crystal	space group	case	functional	result	observed
tetragonal Si1 Zr2	#140	+1.6% biaxial strain in the (001) plane	HSE06	calculated energy gap 0.00 eV	unstrained Si1 Zr2 (tetragonal, I4/mcm): band gap = 0 eV (metallic, no gap)
rhombohedral As3 B7 P2 Sb2	#160	+2.4% biaxial strain in the (11-20) plane	TASK	calculated minimum direct band gap 1.311 eV	-
orthorhombic Nb1 Ru2 Ta2 W1	#65	at 10 GPa	r²SCAN+SOC	volume 15.5 Å³ per atom	-
tetragonal Ag2 Al1 B1 S4	#82	+0.75% biaxial strain in the (001) plane	r2SCAN	ΔE vs. the undeformed cell 0.532 meV atom⁻¹; average in-plane stress (tensile positive) 0.589 GPa	-
TiSnPtS6	P3m1	-	r²SCAN+D3(BJ)	volume 20.4 Å³ per atom	-
tetragonal Cd1 Pb1 Se2	#129	-	r²SCAN+rVV10	calculated minimum direct band gap 1.163 eV	-
tetragonal Mg1 O3 Zn2	#119	-1.5% biaxial strain in the (110) plane	PBEsol+D3	ΔE vs. the undeformed cell 1.370 meV atom⁻¹; average in-plane stress (tensile positive) -1.327 GPa	-
orthorhombic Al1 Ga2 P1 Sb2	#44	-	PET-OMAD-S (machine-learned potential)	volume 25.6 Å³ per atom	-
monoclinic F2 La1 Lu3 N2 Se2	#8	-	r2SCAN	shortest N nearest-neighbour distance 2.166 Å; maximum distance from N to its first-shell neighbors 2.352 Å	-
Si4GeSn3	Pmm2	-	GFN1-xTB (tight binding)	incompressibility 72 GPa	-
trigonal Al2 Mg2 S2 Se3	#164	-1.5% uniaxial strain along [1-100]	r²SCAN0	calculated energy gap 3.24 eV	-
trigonal Hf1 O1 Zr1	#156	+2.4% shear strain between [0001] and [1-100]	r2SCAN	calculated energy gap 0.00 eV	-